Computed values

[AM05] InGaP2 in Cm, monoclinic: calculated max. energy gap near EF = 0.994 eV, calculated HOMO-LUMO energy gap ΔEHL = 0.994 eV [measured: InGaP2 (phase not stated): band gap = 1.8 eV]
[DD-RSH-CAM] orthorhombic lanthanum indium oxide: calculated max. energy gap near EF = 5.423 eV, calculated HOMO-LUMO energy gap ΔEHL = 5.423 eV
[optB86b-vdW] LiLuTe2 in P-3m1, trigonal, neutral hydrogen interstitial (H_{i}), calculated in a cell of 36 atoms: calculated max. energy gap near EF = 1.191 eV, calculated HOMO-LUMO energy gap ΔEHL = 0.000 eV
[HSEsol] Tl3Cu3Ta2S8 in P1, triclinic, selenium on the sulfur site (Se_{S}) (site 1 of 4), 1-in-16 replacement: calculated max. energy gap near EF = 2.781 eV, calculated HOMO-LUMO energy gap ΔEHL = 2.781 eV
[HSE06] Hg3Zn2Te5 in F222, orthorhombic: calculated max. energy gap near EF = 0.648 eV, calculated HOMO-LUMO energy gap ΔEHL = 0.648 eV
[rVV10] BaTiAs2O8 in P-3, trigonal, chlorine on the oxygen site (Cl_{O}) (4-fold site), 1-in-24 replacement: calculated max. energy gap near EF = 1.689 eV, calculated HOMO-LUMO energy gap ΔEHL = 0.252 eV
[SCAN0] Rb3PdF5 in P4/mbm, tetragonal: calculated max. energy gap near EF = 5.894 eV, calculated HOMO-LUMO energy gap ΔEHL = 5.894 eV
[HSE06] SrTe3 in P-421m, Bi substituting for Te (4-fold site), 1 in 24: calculated max. energy gap near EF = 0.837 eV, calculated HOMO-LUMO energy gap ΔEHL = 0.000 eV